Calculations on the (021) surface of LaIrIn2 (space group Pbcm) with DFT-r2SCAN yield an electron work function of 3.52 eV.
With r2SCAN+rVV10, we obtain for the (110) surface of AgPd3S4 (space group P42/m) an electron work function of 5.71 eV.
With DFT-r2SCAN, we obtain for the (001) surface of Sc10Al4O3 (space group I4/mmm) an electron work function of 3.25 eV.
With DFT-r2SCAN, we obtain for the (110) surface of Ti6C2N (space group P42/mnm) an electron work function of 3.51 eV.
With DFT-r2SCAN, we obtain for the (10-14) surface of Pd3Se2 (space group R32) an electron work function of 5.20 eV.
With DFT-r2SCAN, we obtain for the (01-12) surface of Ca9Bi3N2 (space group P-3m1) an electron work function of 2.85 eV.
Calculations on the (011) surface of Mo2CoB2 (space group Immm) (without spin polarization) with DFT-r2SCAN yield an electron work function of 4.39 eV.
With DFT-r2SCAN, we obtain for the (310) surface of Tb5As4S (space group I4/m) an electron work function of 3.39 eV.
Calculations on the (100) surface of ScRuB2 (space group Pnma) with DFT-r2SCAN yield an electron work function of 3.06 eV.
Calculations on the (105) surface of Pd3Al2 (space group I4/mmm) with DFT-r2SCAN yield an electron work function of 4.81 eV.
Calculations on the (0001) surface of Sc3Zr2Sb3 (space group P63/mcm) with r2SCAN+rVV10 yield an electron work function of 3.08 eV.
Calculations on the (11-23) surface of Ta8Os (space group R-3) with r2SCAN+rVV10 yield an electron work function of 4.87 eV.